- InGaO3 [R-3, no. 148], (0001) slab, 9.4 Å thick film: GGA-PBE (remark: doubtful: it includes the strain energy of another functional's geometry) E_surf 1.07 J/m^2